Simulation summary

Ir in place of one Ti atom 4.5 Å below the Ti(0001) surface by rev-vdW-DF2 (remark: magnetic, but relaxed without spin) -> height of Ir above the clean surface's top atoms -4.55 Å, displacement of Ir from the lattice site 0.03 Å, distance from Ir to the nearest Ti 2.74 Å, Bader charge of Ir -2.53 e, largest displacement of a host atom 0.33 Å
single Ir-for-Si substitution 5.1 Å under the mixed Si–Ti termination of Ti5Si3(0001) by rev-vdW-DF2 (remark: run without spin, though it may be magnetic) -> height of Ir above the clean surface's top atoms -5.10 Å, displacement of Ir from the lattice site 0.06 Å, distance from Ir to the nearest Ti 2.61 Å, distance from Ir to the nearest Si 2.85 Å, Bader charge of Ir -2.11 e, largest displacement of a host atom 0.10 Å
single Ir-for-Si substitution 0.7 Å under the mixed Si–Ti termination of TiSi(210), in the b < c < a setting by rev-vdW-DF2 -> height of Ir above the clean surface's top atoms -0.80 Å, displacement of Ir from the lattice site 0.14 Å, distance from Ir to the nearest Ti 2.44 Å, distance from Ir to the nearest Si 2.45 Å, Bader charge of Ir -1.89 e, largest displacement of a host atom 0.09 Å
Ir in place of one Rh atom 0.8 Å below the Si-terminated MnP-type RhSi(011) surface, axes b < a < c by rev-vdW-DF2 -> height of Ir above the clean surface's top atoms -0.78 Å, displacement of Ir from the lattice site 0.01 Å, distance from Ir to the nearest Si 2.39 Å, distance from Ir to the nearest Rh 2.81 Å, Bader charge of Ir -1.23 e, largest displacement of a host atom 0.02 Å